Calculated properties

Within PBEsol, SrCaPd$_{4}$Al$_{2}$ (#11) (2 + 2 superlattice) is found to have an enthalpy of formation of -0.73 eV per atom. Ti$_{2}$AgAu (#10) (2 + 2 superlattice) was studied in v2-sregTM, where its near-Fermi-level density of states (DOS, window half-width ≈ 0.4 eV) equals 0.887 states/eV per atom, its DOS spin polarization near E$_{F}$ equals 17.42 % and its highest spin moment of any atom equals 0.839 Bohr magnetons. FeIr4ZnGa2 (P4/mmm) was studied in PBEsol, where its compression modulus equals 252 GPa. Cu$_{2}$AlGaS$_{4}$ (#82) (1 + 1 superlattice) was studied in PET-OMAD-S (machine-learned potential), where its volume equals 18.1 Å3/atom. Ti$_{3}$V$_{3}$MoFe (#146) (1 + 1 superlattice) was studied in LDA (remark: doubtful: it includes the strain energy of another functional's geometry), where its enthalpy of formation equals -0.01 eV per atom. Within M06-2X, TlAgS (#129) is found to have a threshold energy for strong absorption (10 per micrometer) of 3.970 eV, a 589 nm reflectivity of 20.64 %, an index of refraction n for 589 nm light of 2.665, an extinction coefficient k at 589 nm of 0.000, an index of refraction n for 193 nm light of 2.675 and an extinction coefficient k at 193 nm of 1.555. Ta2Pd (P4/nmm) was studied in revTPSS, where its enthalpy of formation equals -0.25 eV per atom. Within PBEsol, CdZn$_{2}$BiSb (#156) (3 + 3 superlattice) is found to have a near-Fermi-level density of states (DOS, window half-width ≈ 0.4 eV) of 0.299 states/eV per atom. PtAuAl (Cmmm) (1 + 1 superlattice) was studied in HSE06, where its theoretical band gap equals 0.00 eV. In3AsSb2 (F222) was studied in SOGGA, where its near-Fermi-level density of states (DOS, window half-width ≈ 0.4 eV) equals 0.425 states/eV per atom. Within SevenNet-0 (machine-learned potential), Hg$_{5}$ZnSe$_{2}$Te$_{4}$ (#156) is found to have an enthalpy of formation of -0.25 eV per atom. Within r2SCAN, YZrCo$_{2}$Al (#44) is found to have a volume of 17.0 Å3/atom. Within LDA, CsKGa$_{2}$Pb$_{2}$ (#99) is found to have a near-Fermi-level density of states (DOS, window half-width ≈ 0.4 eV) of 0.343 states/eV per atom. Within r2SCAN, CsRbHfF$_{4}$Br$_{2}$ (#8) (1 + 1 superlattice) is found to have a volume of 26.7 Å3/atom. Within EAM (force field), Pd$_{4}$Au (#71) is found to have a VRH shear modulus G of 41.96 GPa, a VRH Young's modulus of 117.0 GPa, a Γ-point frequency of the computational cell's topmost phonon branch of 192.9 cm-1, a Hill-averaged Poisson ratio of 0.394, a speed of sound (longitudinal, polycrystalline) of 4.192 km s⁻¹ and a speed of sound (shear waves, polycrystal) of 1.754 km s⁻¹. A sheet of BSe (two layers, parallel, Se over B) was studied in rVV10, where its theoretical lowest direct bandgap equals 2.891 eV.